Simulation summary

Compound & System & Theory & Solute-to-nearest-Mo distance for the Au solute [Å] & q$_{Bader}$ of the Au solute [e] & Volume of the Voronoi polyhedron around the Au solute [Å³] \\
\hline
Au-doped Σ5 (210)[001] symmetric tilt grain boundary of bcc Mo & energetically preferred site, 0.89 nm² of boundary area per solute atom & DFT (r2SCAN) & 2.88 & -1.03 & 18.8 \\